At the rev-vdW-DF2 level, NO* dissociation into N* and O* on the Si-terminated HfSi (210) slab, axes labelled so that b < c < a shows a N-O distance in the transition state (breaking bond) of 1.89 Å, a magnitude of the transition state's imaginary frequency (rigid slab) of 476 cm-1, a net Bader charge on the adsorbate in the transition state of -2.16 e and a zero-point correction to the forward barrier of -0.05 eV.